Calculated properties

| Formula | System | Functional | Remark | Result |
|---|---|---|---|---|
| bond scission in CCHCO* to give CHC* and CO* on Ir(111) with a pre-existing CH3C adlayer of density 4.8 nm⁻² | cell cross-section 1.03 nm^2 | rev-vdW-DF2 | this method missed its lab check on clean surfaces' barriers | forward barrier E_a,fwd, referenced to the adsorbed reactant 0.92 eV; activation barrier for the back reaction starting from separately adsorbed products 0.93 eV; TS energy shift, covered minus clean surface, gas-referenced 0.47 eV |
| splitting of SiHOCH3* into CH3O* and SiH* on the NbSi2(10-12) surface with silicon as the outermost layer | - | rev-vdW-DF2 | this method missed its lab check; the surface itself rearranges | forward barrier E_a,fwd, referenced to the adsorbed reactant 0.23 eV |
| the reaction H2* → 2 H* on Al/Sc-terminated Al3Sc(111) precovered with 13.8 Al per nm² | 1.16 nm² cell | optB88-vdW//rev-vdW-DF2 | the same calculation in rev-vdW-DF2 missed its lab check on clean surfaces' barriers; only an estimate, as no saddle converged | forward barrier E_a,fwd, referenced to the adsorbed reactant 0.73 eV; activation barrier for the back reaction starting from separately adsorbed products 0.56 eV; apparent activation barrier, referenced to the gas-phase reactant 0.67 eV |
| CF3* → CF2* + F* on Rh(111) | - | RPBE//rev-vdW-DF2 | - | forward barrier E_a,fwd, referenced to the adsorbed reactant 0.45 eV |
| H transfer from adsorbed Mo(N(CH3)2)4 to the surface to form Mo(CH3NCH2)(N(CH3)2)3* + H* on Mo(110) already covered with 4.6 O atoms/nm² | cell cross-section 1.75 nm^2 | r2SCAN+rVV10//rev-vdW-DF2 | the same calculation in rev-vdW-DF2 missed its lab check on clean surfaces' barriers | forward barrier E_a,fwd, referenced to the adsorbed reactant 0.50 eV; apparent activation barrier, referenced to the gas-phase reactant -3.51 eV; TS energy shift, covered minus clean surface, gas-referenced 0.46 eV |
| the reaction CH3C(CH2)C(CH3)CHO* → CH3C(CH)C(CH3)CHO* + H* on Ru(10-15) | - | optB88-vdW//rev-vdW-DF2 | the same calculation in rev-vdW-DF2 missed its lab check | forward barrier E_a,fwd, referenced to the adsorbed reactant 0.99 eV |
| TiNCl2(ads) → TiNCl(ads) + Cl(ads) on TiN(100) with mixed N/Ti termination | - | r2SCAN+rVV10//rev-vdW-DF2 | the same calculation in rev-vdW-DF2 missed its lab check | forward barrier E_a,fwd, referenced to the adsorbed reactant 1.57 eV |
| COOH* → CO2* + H* on the Si-terminated C54-TiSi2(111) surface | - | r2SCAN+rVV10//rev-vdW-DF2 | the same calculation in rev-vdW-DF2 missed its lab check | forward barrier E_a,fwd, referenced to the adsorbed reactant 0.91 eV |
| the reaction SiH2Cl* → SiHCl* + H* on Si-terminated Mo5Si3(110) | - | r2SCAN+rVV10//rev-vdW-DF2 | the same calculation in rev-vdW-DF2 missed its lab check | forward barrier E_a,fwd, referenced to the adsorbed reactant 0.80 eV |
| reaction SiC* → C* + Si* on Si-terminated tetragonal MoSi2(112) | - | rev-vdW-DF2 | this method missed its lab check; the surface itself rearranges | forward barrier E_a,fwd, referenced to the adsorbed reactant 1.10 eV |
| elementary step CHNH2* → NH2* + CH* on Ni-terminated δ-phase Ni2Si(100) (b < a < c setting) | - | r2SCAN+rVV10//rev-vdW-DF2 | the same calculation in rev-vdW-DF2 missed its lab check | forward barrier E_a,fwd, referenced to the adsorbed reactant 1.49 eV |
| the reaction SiCl* → Cl* + Si* on Si-terminated IrSi(011) (axes b < a < c) | - | rev-vdW-DF2 | this method missed its lab check; the saddle is mainly another motion than the bond's breaking | forward barrier E_a,fwd, referenced to the adsorbed reactant 0.41 eV |